* Co₂ZrSi₂ [I4/mmm, No. 139]: DFT-PBE E_f -0.8 eV/atom
* ordered Zr₀.₅Ti₀.₅O₂ [C2/m, No. 12]: DFT-PBE (remark: doubtful: it includes the strain energy of another functional's geometry) E_f -3.2 eV/atom; vs experimental value: ZrTiO4 (Pbcn): formation enthalpy = -2024.1 kJ/mol (298 K)
* α-cristobalite GeO₂: DFT-PBEsol E_f -1.7 eV/atom; vs experimental value: GeO2 (amorphous): formation enthalpy = -128.4 kcal/mol (298 K)
* GeHf2O6 [C222]: DFT-PBE E_f -2.7 eV/atom
* GeBiInSe₄, 2D form: DFT-PBE E_f -0.4 eV/atom
* Sr-åkermanite (Sr₂MgSi₂O₇) [P4̄2₁m, No. 113]: DFT-PBEsol E_f -3.1 eV/atom; vs experimental value: formation enthalpy = -921.74 kcal/mol (298 K)
* NbWTe₄ [Cm, No. 8]: PET-MAD-S 1.6 (machine-learned potential) (remark: doubtful: it includes the strain energy of another functional's geometry) E_f -0.3 eV/atom
* MnV [Pm-3m]: PET-OMat-S (machine-learned potential) E_f -0.3 eV/atom
* ordered PtGe₀.₅Si₀.₅ [Pmn2₁, No. 31]: DFT-PBEsol E_f -0.6 eV/atom
* Al₄Te₂SeS [P3m1, No. 156]: PBE+D3(BJ) E_f -0.5 eV/atom
* HfZrTi₂O₈ [I4̄m2, No. 119]: DFT-PBE E_f -3.2 eV/atom
* Sc2GaAlO6 [R3]: PW91 E_f -3.1 eV/atom
* TiVO₄ [Cmmm, No. 65]: DFT (LDA) (remark: doubtful: it includes the strain energy of another functional's geometry) E_f -3.2 eV/atom
* CsTlTiF₆ [P3m1, No. 156]: MS2 (remark: doubtful: it includes the strain energy of another functional's geometry) E_f -2.9 eV/atom
* NaAsF₆ [Fm3̄m, No. 225]: DFT-PBEsol E_f -2.4 eV/atom
* K₂AlInTe₄ [I4̄2m, No. 121]: DFT (r2SCAN) (remark: doubtful: it includes the strain energy of another functional's geometry) E_f -0.9 eV/atom
* SrGaAl2As [P3m1]: DFT (r2SCAN) E_f -0.5 eV/atom
* Al₄AsP₂Sb [Cm, No. 8]: PET-OMat-S (machine-learned potential) E_f -0.4 eV/atom
* CoPtSi₄ [R3̄m, No. 166]: DFT-PBE E_f -0.5 eV/atom
* 4H-NbSe₂: DFT (r2SCAN) (remark: doubtful: it includes the strain energy of another functional's geometry) E_f -1.0 eV/atom
* TiIrO₄ [Cmmm, No. 65]: DFT-PBE (remark: doubtful: it includes the strain energy of another functional's geometry) E_f -1.9 eV/atom
* Sn₃S₄Se₂ [C2/m, No. 12]: PBE+D3(BJ) E_f -0.5 eV/atom
* PdPt₇Ge₄Si₄ [Cm, No. 8]: DFT (LDA) E_f -0.6 eV/atom
* ZnTi₄As₄Se [I4/mmm, No. 139]: SevenNet-l3i5 (machine-learned potential) E_f -0.6 eV/atom